Calculated properties

## pristine monoclinic HfO2(-111), surface Hf atom (bonded to 6 O, and to S of the adsorbate; 1.4 Å below the adsorbate-free surface's top heavy atom) beside intact adsorbed thiophene, θ = 0.76 nm⁻²
PBEsol ΔSCF on r2SCAN+rVV10 geometries results
remark: its lab check passed, but had no case like this; its calibration, in a metal, may not carry over; less sure for a transition metal in a compound
BE(Hf 4f7/2) relative to E_vac of the surface prior to adsorption (single-line experimental calibration): 21.32 eV